SnO2:Sb (P42/mnm, 6.25% of the Sn sublattice, [Sb] = 1.7×10²¹ cm⁻³), non-SOC calculation, ordered array of neutral impurities, host at its undoped r2SCAN lattice constants
functional: HSE06 on r²SCAN geometries
remark: this method missed its lab check
optical bandgap increase with EF raised rigidly in the undoped host bands to give the same electron count: 1.856 eV
optical effective mass for the same electron doping modeled by a rigid Fermi-level shift in the undoped host: 0.430 m₀
unscreened free-carrier plasma energy from rigid filling of the undoped host's conduction bands to the same electron concentration: 2.35 eV

F-doped ZnO (P63mc, 2.08% of O sites substituted, 8.8×10²⁰ cm⁻³), non-SOC calculation, ordered array of neutral impurities, host at its undoped r2SCAN lattice constants
functional: LAK on r²SCAN geometries
remark: the same calculation in HSE06 missed its lab check
optical bandgap increase with EF raised rigidly in the undoped host bands to give the same electron count: 1.140 eV
optical effective mass for the same electron doping modeled by a rigid Fermi-level shift in the undoped host: 0.438 m₀
unscreened free-carrier plasma energy from rigid filling of the undoped host's conduction bands to the same electron concentration: 1.67 eV

ZnO (P63mc) with Lu on 2.78% of the Zn sites (1.2×10²¹ cm⁻³), periodic array of neutral dopants, at the undoped r2SCAN lattice, no spin-orbit coupling
functional: LAK on r²SCAN geometries
remark: the same calculation in HSE06 missed its lab check
optical bandgap increase with EF raised rigidly in the undoped host bands to give the same electron count: 1.319 eV
optical effective mass for the same electron doping modeled by a rigid Fermi-level shift in the undoped host: 0.469 m₀
unscreened free-carrier plasma energy from rigid filling of the undoped host's conduction bands to the same electron concentration: 1.86 eV

GaAs:Mg (F-43m, [Mg] = 1.4×10²¹ cm⁻³, 6.25% of the Ga sublattice), non-SOC calculation, ordered array of neutral impurities, host at its undoped r2SCAN lattice constants
functional: HSE06 on r²SCAN geometries
remark: this method missed its lab check
blue shift of the absorption edge: 0.690 eV
hole conductivity effective mass: 0.457 m₀
unscreened free-carrier plasma energy: 2.04 eV